When zinc-blende ZnS in F-43m, No. 216 is calculated with PBEsol on HSE06 bands + SOC, the μn (directional avg., T = 300 K) is 440.6 cm² V⁻¹ s⁻¹, the electron mobility parallel to the applied stress at room temperature is 440.6 cm² V⁻¹ s⁻¹, the electron mobility μe at room temperature averaged over directions normal to the stress axis is 440.6 cm² V⁻¹ s⁻¹, the p-type carrier mobility at room temperature (orientational average) is 44.21 cm² V⁻¹ s⁻¹, the μp (∥ stress, 300 K) is 44.21 cm² V⁻¹ s⁻¹ and the average hole mobility perpendicular to the stress at room temperature is 44.21 cm² V⁻¹ s⁻¹. Experimentally, ZnS (F-43m) has an electron mobility of 180 cm²/(V s) (sphalerite, 298 K) and a hole mobility of 0.001 m²/(V s) (cubic, 298 K).
When half-Heusler NbIrGe in F-43m, No. 216 (-3% uniaxial deformation along [111]) is calculated with PBEsol on HSE06 bands + SOC, the μn (directional avg., T = 300 K) is 745.2 cm² V⁻¹ s⁻¹, the electron mobility parallel to the applied stress at room temperature is 715.1 cm² V⁻¹ s⁻¹, the electron mobility μe at room temperature averaged over directions normal to the stress axis is 760.2 cm² V⁻¹ s⁻¹, the p-type carrier mobility at room temperature (orientational average) is 149.3 cm² V⁻¹ s⁻¹, the μp (∥ stress, 300 K) is 134.7 cm² V⁻¹ s⁻¹ and the average hole mobility perpendicular to the stress at room temperature is 156.6 cm² V⁻¹ s⁻¹.
We ran PBEsol on HSE06 bands + SOC on Y2GaAlN4 in P3m1, No. 156 and found that its μn (directional avg., T = 300 K) is 382.3 cm² V⁻¹ s⁻¹, its μe in the basal plane at room temperature is 475.5 cm² V⁻¹ s⁻¹ and its electron mobility parallel to c at room temperature is 196.1 cm² V⁻¹ s⁻¹.
When GaAl3N4 in P3m1, No. 156 (-0.75% uniaxial deformation along [0001]) is calculated with PBEsol on HSE06 bands + SOC, the μn (directional avg., T = 300 K) is 859.6 cm² V⁻¹ s⁻¹, the electron mobility parallel to the applied stress at room temperature is 601.0 cm² V⁻¹ s⁻¹, the electron mobility μe at room temperature averaged over directions normal to the stress axis is 988.9 cm² V⁻¹ s⁻¹, the p-type carrier mobility at room temperature (orientational average) is 23.65 cm² V⁻¹ s⁻¹, the μp (∥ stress, 300 K) is 0.507 cm² V⁻¹ s⁻¹ and the average hole mobility perpendicular to the stress at room temperature is 35.22 cm² V⁻¹ s⁻¹. Measurements on Al0.75Ga0.25N (alloy, P63mc) find an electron mobility of 26 cm²/(V s) (film, 5.6e+18 carriers per cm³, n-type, Si-doped).
When Hf2N2S in P-3m1, No. 164 (under 4 GPa) is calculated with PBEsol on HSE06 bands + SOC, the μn (directional avg., T = 300 K) is 166.7 cm² V⁻¹ s⁻¹, the μe in the basal plane at room temperature is 194.7 cm² V⁻¹ s⁻¹, the electron mobility parallel to c at room temperature is 110.6 cm² V⁻¹ s⁻¹, the p-type carrier mobility at room temperature (orientational average) is 185.6 cm² V⁻¹ s⁻¹, the hole mobility in the ab plane at room temperature is 163.0 cm² V⁻¹ s⁻¹ and the out-of-plane (c-axis) hole mobility at room temperature is 230.8 cm² V⁻¹ s⁻¹.
When SiGe in Pmma (at 3 GPa) is calculated with PBEsol on HSE06 bands + SOC (remark: doubtful), the μn (directional avg., T = 300 K) is 710.2 cm² V⁻¹ s⁻¹ and the p-type carrier mobility at room temperature (orientational average) is 2837 cm² V⁻¹ s⁻¹.
We ran PBEsol on HSE06 bands + SOC on AlBP2 in Pmn21, No. 31 (+2.4% uniaxial deformation along [001]) and found that its μn (directional avg., T = 300 K) is 177.6 cm² V⁻¹ s⁻¹, its electron mobility parallel to the applied stress at room temperature is 65.36 cm² V⁻¹ s⁻¹, its electron mobility μe at room temperature averaged over directions normal to the stress axis is 233.7 cm² V⁻¹ s⁻¹, its p-type carrier mobility at room temperature (orientational average) is 307.7 cm² V⁻¹ s⁻¹, its μp (∥ stress, 300 K) is 141.5 cm² V⁻¹ s⁻¹ and its average hole mobility perpendicular to the stress at room temperature is 390.8 cm² V⁻¹ s⁻¹.
When MgZnSe2 in P-4m2, No. 115 (ε_biax = +0.75% in the (001) plane) is calculated with PBEsol on HSE06 bands + SOC, the μn (directional avg., T = 300 K) is 433.8 cm² V⁻¹ s⁻¹, the mean μe in the strained plane at room temperature is 434.7 cm² V⁻¹ s⁻¹, the μe at room temperature (⊥ strained plane) is 432.1 cm² V⁻¹ s⁻¹, the p-type carrier mobility at room temperature (orientational average) is 31.25 cm² V⁻¹ s⁻¹, the μp (∥ strained plane, avg., 300 K) is 29.84 cm² V⁻¹ s⁻¹ and the hole mobility perpendicular to the strained plane at room temperature is 34.06 cm² V⁻¹ s⁻¹.
When ZrPtGe in F-43m (-3% biaxial strain in the (001) plane) is calculated with PBEsol on HSE06 bands + SOC, the μn (directional avg., T = 300 K) is 61.05 cm² V⁻¹ s⁻¹, the mean μe in the strained plane at room temperature is 59.33 cm² V⁻¹ s⁻¹, the μe at room temperature (⊥ strained plane) is 64.49 cm² V⁻¹ s⁻¹, the p-type carrier mobility at room temperature (orientational average) is 383.4 cm² V⁻¹ s⁻¹, the μp (∥ strained plane, avg., 300 K) is 414.4 cm² V⁻¹ s⁻¹ and the hole mobility perpendicular to the strained plane at room temperature is 321.3 cm² V⁻¹ s⁻¹.
When Ca3Sb2 in P-3m1, No. 164 is calculated with PBEsol on HSE06 bands + SOC, the μn (directional avg., T = 300 K) is 99.92 cm² V⁻¹ s⁻¹, the μe in the basal plane at room temperature is 90.38 cm² V⁻¹ s⁻¹, the electron mobility parallel to c at room temperature is 119.0 cm² V⁻¹ s⁻¹, the p-type carrier mobility at room temperature (orientational average) is 122.8 cm² V⁻¹ s⁻¹, the hole mobility in the ab plane at room temperature is 74.94 cm² V⁻¹ s⁻¹ and the out-of-plane (c-axis) hole mobility at room temperature is 218.4 cm² V⁻¹ s⁻¹.
When wurtzite MgTe in P63mc (-1.5% biaxial strain in the (0001) plane) is calculated with PBEsol on HSE06 bands + SOC, the μn (directional avg., T = 300 K) is 439.8 cm² V⁻¹ s⁻¹, the mean μe in the strained plane at room temperature is 430.4 cm² V⁻¹ s⁻¹, the μe at room temperature (⊥ strained plane) is 458.8 cm² V⁻¹ s⁻¹, the p-type carrier mobility at room temperature (orientational average) is 50.36 cm² V⁻¹ s⁻¹, the μp (∥ strained plane, avg., 300 K) is 64.58 cm² V⁻¹ s⁻¹ and the hole mobility perpendicular to the strained plane at room temperature is 21.91 cm² V⁻¹ s⁻¹.
When Al2PSb in R3m, No. 160 (under 1 GPa) is calculated with PBEsol on HSE06 bands + SOC, the μn (directional avg., T = 300 K) is 356.2 cm² V⁻¹ s⁻¹, the μe in the basal plane at room temperature is 377.1 cm² V⁻¹ s⁻¹ and the electron mobility parallel to c at room temperature is 314.4 cm² V⁻¹ s⁻¹.
When SrMgSSe in R3m, No. 160 is calculated with PBEsol on HSE06 bands + SOC, the μn (directional avg., T = 300 K) is 55.80 cm² V⁻¹ s⁻¹, the μe in the basal plane at room temperature is 56.04 cm² V⁻¹ s⁻¹ and the electron mobility parallel to c at room temperature is 55.32 cm² V⁻¹ s⁻¹.
We ran PBEsol on HSE06 bands + SOC on Ca3STe2 in P-3m1 and found that its μn (directional avg., T = 300 K) is 76.01 cm² V⁻¹ s⁻¹, its μe in the basal plane at room temperature is 77.13 cm² V⁻¹ s⁻¹, its electron mobility parallel to c at room temperature is 73.77 cm² V⁻¹ s⁻¹, its p-type carrier mobility at room temperature (orientational average) is 65.68 cm² V⁻¹ s⁻¹, its hole mobility in the ab plane at room temperature is 83.05 cm² V⁻¹ s⁻¹ and its out-of-plane (c-axis) hole mobility at room temperature is 30.95 cm² V⁻¹ s⁻¹.
We ran PBEsol on HSE06 bands + SOC on rutile GeO2 (ε_biax = -1% in the (110) plane) and found that its μn (directional avg., T = 300 K) is 402.1 cm² V⁻¹ s⁻¹, its mean μe in the strained plane at room temperature is 425.8 cm² V⁻¹ s⁻¹ and its μe at room temperature (⊥ strained plane) is 354.8 cm² V⁻¹ s⁻¹.
We ran PBEsol on HSE06 bands + SOC on MgZn2O3 in I-4m2, No. 119 (ε_biax = -1% in the (001) plane) and found that its μn (directional avg., T = 300 K) is 240.5 cm² V⁻¹ s⁻¹, its mean μe in the strained plane at room temperature is 239.9 cm² V⁻¹ s⁻¹ and its μe at room temperature (⊥ strained plane) is 241.7 cm² V⁻¹ s⁻¹.